First-principles data

Q: What does r2SCAN meta-GGA give for Sr3Ni2Cu2P4 (P-3m1)?
A: The CIE L* is 65, the a* (CIELAB colour) is -2, the b* is 8 and the C* is 9.

Q: What does r2SCAN meta-GGA give for tetragonal AuNi2Nb2 (P4/mbm, #127)?
A: The principal EFG component V_zz at the Nb site is -5.14 ×10²¹ V/m², the (V_xx − V_yy)/V_zz at the Nb site is 0.52, the magnitude of the Nb quadrupole coupling constant is 39.8 MHz, the Nb NQR frequency ν_NQR (highest line) is 6.48 MHz, the principal EFG component V_zz at the Ni site is 2.82 ×10²¹ V/m² and the (V_xx − V_yy)/V_zz at the Ni site is 0.13.

Task: estimate the r2SCAN+rVV10 result for monoclinic Ti2PtSe6 (C2/m, #12).
Answer: imaginary part of the interband dielectric function at 3 eV 11 and imaginary part of the interband dielectric function at 5 eV 6.1

Task: estimate the r2SCAN+rVV10 result for orthorhombic Bi3RhLa (Pbcm, #57).
Answer: DOS-weighted average of E − E_F over occupied Bi 6s states -11.07 eV, electron occupation of the 6p subshell per bismuth atom 3.2 and DOS-weighted average of E − E_F over occupied Bi 6p states -2.85 eV

Q: What does r2SCAN meta-GGA give for monoclinic calcium dodecahydro-closo-dodecaborate (CaB12H12) (C2/c, #15)?
A: The E_above_hull is 0.0 meV/atom, the cohesive energy is 4.54 eV per atom and the density is 1.31 g/cm3.

Q: What does r2SCAN+rVV10 give for rhombohedral CuK2Rb3As2 (R-3m, #166)?
A: The in-plane (ab) electron effective mass is 0.25 m_e and the electron mass parallel to the c-axis is 0.22 m_e.

Task: estimate the r2SCAN meta-GGA result for orthorhombic Nb3PN (Cmcm, #63).
Answer: mean Bader effective charge Q_B of Nb 1.14 e, mean Bader effective charge Q_B of P -1.66 e and mean Bader effective charge Q_B of N -1.74 e

Q: What does r2SCAN meta-GGA give for Nb2Mn3Ge (P63/mmc)?
A: The stiffness coefficient c11 is 260 GPa, the stiffness coefficient c12 is 49.1 GPa, the stiffness coefficient c13 is 61.6 GPa, the stiffness coefficient c33 is 290 GPa and the stiffness coefficient c44 is 94.6 GPa.